First-principles data

α-cristobalite SiO2(101) with 4.9 single silanols per nm², band of the Si-O stretch of OH bonded to Si (mixed with the bend of OH bonded to Si; motion of the slab's own bonds; one mode per cell) at the reacting site before the step O-H* + SiMe3Cl → O-SiMe2Cl* + CH4, 1.6 nm² cell | PBEsol | mean length of the bonds involved in the stretch: 1.642 angstrom
otherwise clean Si(001)-2×1, band of the Si-H stretch of SiH bonded to three Si (one mode per cell) at the reacting site before the step H* + Cl* → HCl(g) (at neighbouring atoms of two dimers in one row (Si-H and Ge-Cl)), 2.4 nm² cell | r²SCAN+rVV10 | mean length of the bonds involved in the stretch: 1.489 angstrom | longitudinal Cartesian force constant between the bonded atoms: 16.4 eV/Å²
H-passivated 4H-SiC(0001̄) with single-bilayer steps, band of the Si-H stretch of SiH bonded to three C (one mode per cell) at the reacting site before the step SiH2(g) + H* → SiH3* (at a surface Si atom at a step's edge; with very narrow terraces), in-plane cell area of 2.6 nm² | rev-vdW-DF2 | mean length of the bonds involved in the stretch: 1.508 angstrom
β-Si3N4(0001) with 6.0 NH2 and 6.0 NH per nm², band of the N-H stretch of weakly hydrogen-bonded NH bonded to two Si (one mode per cell) at the reacting site after the step N-H* + SiH3(NiPr2) → N-SiH3* + HNiPr2, 1.5 nm² cell | r²SCAN+rVV10 (remark: the product may have lower forms) | mean length of the bonds involved in the stretch: 1.017 angstrom | longitudinal Cartesian force constant between the bonded atoms: 39.6 eV/Å² | hydrogen-to-nitrogen distance in the hydrogen bond: 2.41 angstrom
hydroxylated α-Al₂O₃(0001) surface with 5.1 terminal and 5.1 bridging OH groups per nm², band of the antisymmetric Al-O stretch of OH bonded to three Al (mixed with the skeletal bend at OH bonded to three Al; bend of OH bonded to Al; 7 modes per cell), in-plane cell area of 1.4 nm² | r²SCAN+rVV10 | mean length of the bonds involved in the stretch: 1.850 angstrom | longitudinal Cartesian force constant between the bonded atoms: 8.3 eV/Å² | fraction of the band's vibrational character from the assigned motion: 42 %
otherwise H-covered Ge(110), band of the Ge-H stretch of GeH bonded to three Ge (2 modes per cell) at the reacting site before the step GeH3* → GeH* + H2(g) (at two bonded surface atoms (Ge-GeH3 and Ge-H)), 1.4 nm² cell | r²SCAN+rVV10 | mean length of the bonds involved in the stretch: 1.544 angstrom | longitudinal Cartesian force constant between the bonded atoms: 14.7 eV/Å²
hydroxylated wz-ZnO(0001) with 5.6 OH per nm² in bridging positions, band of the Zn-O stretch of O bonded to Mo and Zn (mixed with the skeletal bend at Mo bonded to Cl and four O; one mode per cell) at the reacting site after the step O-H* + MoO2Cl2 → O-MoO2Cl* + HCl, in-plane cell area of 1.1 nm² | r²SCAN+rVV10 (remark: the slab has an unscreened polarization field; the product may have lower forms) | mean length of the bonds involved in the stretch: 1.976 angstrom | longitudinal Cartesian force constant between the bonded atoms: 5.0 eV/Å² | fraction of the band's vibrational character from the assigned motion: 38 %
hydroxyl-covered monoclinic HfO₂(001) with 7.6 bridged OH groups per nm², band of the O-H stretch of hydrogen-bonded OH bonded to two Hf (3 modes per cell) at the reacting site before the step O-H* + HfCl4 → O-HfCl3* + HCl, in-plane cell area of 1.1 nm² | r²SCAN+rVV10 | mean length of the bonds involved in the stretch: 0.981 angstrom | longitudinal Cartesian force constant between the bonded atoms: 40.7 eV/Å² | hydrogen-to-oxygen distance in the hydrogen bond: 1.96 angstrom
diamond C(111):H surface (one H per top-layer C), band of the symmetric Mo-O stretch of O bonded to Mo (one mode per cell) at the reacting site after the step C-H* + MoO2Cl2 → C-MoO2Cl* + HCl, in-plane cell area of 0.9 nm² | r²SCAN+rVV10 (remark: the product may have lower forms) | mean length of the bonds involved in the stretch: 1.684 angstrom | longitudinal Cartesian force constant between the bonded atoms: 49.3 eV/Å²